Simulation summary

Q: What does LDA give for a sheet of B6C3SeS2?
A: The hole effective mass (harmonic mean over directions) is 0.387 mₑ.

Q: What does LDA give for ZrSn2GeSi2N8 in Pm, no. 6 (remark: doubtful)?
A: The hole effective mass (harmonic mean over directions) is 8.548 mₑ.

Q: What does PBE+D3(BJ) give for Zn2InGaAl2O8 in C2/m (remark: doubtful)?
A: The hole effective mass (harmonic mean over directions) is 2.145 mₑ.

Q: What does PBE give for NaLiTaNbO6 in R3?
A: The hole effective mass (harmonic mean over directions) is 2.496 mₑ and the E_mix (ref. NaLiNb2O6 and NaLiTa2O6, both R3) is 2.170 meV atom⁻¹.

Q: What does SCAN give for a 2D form of 3R-molybdenum(IV) sulfide (1 monolayer)?
A: The hole effective mass (harmonic mean over directions) is 0.550 mₑ.

Task: estimate the mBJ result for Ge2PbSiN4O2 in P1, no. 1 (remark: doubtful).
Answer: hole effective mass (harmonic mean over directions) 2.507 mₑ

Q: What does WC give for ordered Mg0.5Hg0.5SiS3 in R3, no. 146?
A: The hole effective mass (harmonic mean over directions) is 0.629 mₑ.

Task: estimate the rev-vdW-DF2 result for a 2D form of platinum(IV) sulfide in P-3m1, no. 164 (1 monolayer) (remark: doubtful).
Answer: hole effective mass (harmonic mean over directions) 1.883 mₑ

Task: estimate the r2SCAN+D3(BJ) result for a 2D form of PAsO4 in Pnma, no. 62 (thickness of 2 layers) (remark: doubtful).
Answer: hole effective mass (harmonic mean over directions) 5.520 mₑ

Q: What does PBEsol give for Mg3Zn2CdS3Se3 in P31m?
A: The hole effective mass (harmonic mean over directions) is 0.340 mₑ, the modulus of rigidity (Hill average) is 19.26 GPa, the Hill-averaged Young's modulus is 52.04 GPa, the highest Γ-point phonon frequency of the simulation cell is 341.5 cm-1, the E_mix (ref. MgZnSSe and MgCdSSe, both P3m1) is -4.806 meV atom⁻¹ and the Poisson's ratio (Voigt–Reuss–Hill average) is 0.351.

Task: estimate the PBEsol result for α-magnesium sulphate (remark: doubtful).
Answer: hole effective mass (harmonic mean over directions) 2.631 mₑ

Q: What does PBE give for clinoenstatite-type magnesium metagermanate?
A: The hole effective mass (harmonic mean over directions) is 2.148 mₑ.

Q: What does PBEsol give for ordered InSe0.25S0.75 in Pm, no. 6?
A: The hole effective mass (harmonic mean over directions) is 0.313 mₑ, the modulus of rigidity (Hill average) is 20.02 GPa, the Hill-averaged Young's modulus is 49.86 GPa, the highest Γ-point phonon frequency of the simulation cell is 307.5 cm-1, the E_mix (ref. InS and InSe, both Pnnm) is 4.321 meV atom⁻¹ and the Poisson's ratio (Voigt–Reuss–Hill average) is 0.245.

Q: What does PBE+D3 give for ordered In0.375Ga0.125Al0.5P0.75As0.25 in Pm, no. 6?
A: The hole effective mass (harmonic mean over directions) is 0.238 mₑ.

Q: What does PBE+D3(BJ) give for Sb4SeS2Te3 in P1 (remark: doubtful: the gap is so narrow that the bands may be inverted)?
A: The hole effective mass (harmonic mean over directions) is 0.183 mₑ.

Q: What does PBEsol give for SrPbHfTiO6 in Pmmm, no. 47?
A: The hole effective mass (harmonic mean over directions) is 0.488 mₑ.

Task: estimate the r2SCAN+D3(BJ) result for ordered HfSTe0.25Se0.75 in P1, no. 1.
Answer: hole effective mass (harmonic mean over directions) 0.297 mₑ and E_mix (ref. HfSSe and HfSTe, both C2/m) 5.545 meV atom⁻¹

Task: estimate the vdW-DF-cx result for ordered Ti0.5Zr0.5O2 in P4/nbm, no. 125 (remark: doubtful).
Answer: hole effective mass (harmonic mean over directions) 2.857 mₑ

Task: estimate the r2SCAN+rVV10 result for HfSn2S2Se4 in Cm, no. 8 (remark: doubtful).
Answer: hole effective mass (harmonic mean over directions) 0.361 mₑ

Q: What does revPBE give for Y2AlGaO6 in R-3?
A: The hole effective mass (harmonic mean over directions) is 1.041 mₑ.

Q: What does r²SCAN give for CsPbICl2 in P4/mmm?
A: The hole effective mass (harmonic mean over directions) is 0.190 mₑ.

Task: estimate the PBE result for Al6As3SbP2 in Cm, no. 8 (remark: doubtful).
Answer: hole effective mass (harmonic mean over directions) 0.285 mₑ

Task: estimate the TPSS result for orthorhombic antimony(III) selenide in Pnma, no. 62.
Answer: hole effective mass (harmonic mean over directions) 0.454 mₑ

Q: What does PBEsol give for a 2D form of ordered MoTe0.75S0.25Se?
A: The hole effective mass (harmonic mean over directions) is 0.729 mₑ and the mixing enthalpy ΔH_mix with respect to MoSSe and MoTeSe in the same 2D structure is 4.933 meV atom⁻¹.